hybrid DFT (HSE06) gives a pair made of silicon-site aluminum and silicon-site magnesium (AlSi–MgSi) in 4H-carborundum (4H polytype, charge -1, spin 1, on the hexagonal site of Si and the quasi-cubic site of Si, about Cs symmetry, nucleus: Mg with 4 C at 2.06 to 2.15 Å, part of the defect, 2.13 Å from the atom with the most spin) a CQ(²⁵Mg) of -14.0 MHz, a quadrupole asymmetry parameter of 0.43, an integrated spin magnetization in the atom's Voronoi volume of 0.111 electrons, a PAW-sphere s spin population of the atom of -0.004 electrons, an integrated p spin density inside the atomic PAW sphere of 0.037 electrons and a d-orbital spin population in the atom's PAW sphere of 0.014 electrons.

DD-PBE0 on HSE06 geometries gives a pair made of magnesium-site boron and magnesium-site lithium (BMg–LiMg) in magnesium monoxide [Fm-3m, No. 225] (charge +1, spin 1/2, about Cs symmetry, nucleus: Mg with 6 O at 2.04 to 2.14 Å, 2.14 Å from the atom with the most spin, mean of 2 alike) (remark: HSE06, which gave the structure, may spread the hole too far) a CQ(²⁵Mg) of 3.98 MHz and an integrated spin magnetization in the atom's Voronoi volume of -0.005 electrons.

r²SCAN on HSE06 geometries predicts that Al on In's site next to Mg on In's site in bixbyite In2O3 [Ia-3] (charge 0, spin 1/2, on the In site with 6 O at a mean 2.18 Å and the In site with 6 O at a mean 2.19 Å, about C1 symmetry, nucleus: Mg with 5 O at 2.01 to 2.28 Å, part of the defect, 2.6 Å from the atom with the most spin) (remark: a lower, rearranged state exists) has a CQ(²⁵Mg) of -8.10 MHz and an integrated spin magnetization in the atom's Voronoi volume of -0.004 electrons.

PBEsol on HSE06 geometries predicts that a pair made of silicon-site magnesium and oxygen-site sulfur (MgSi–SO) in low quartz (silicon(IV) oxide) (charge -1, spin 1/2, about C1 symmetry, nucleus: Mg with 3 O at 1.83 to 1.89 Å and 1 S at 2.53 Å, part of the defect, 2.53 Å from the atom with the most spin) has a CQ(²⁵Mg) of 25.4 MHz and an integrated spin magnetization in the atom's Voronoi volume of -0.002 electrons.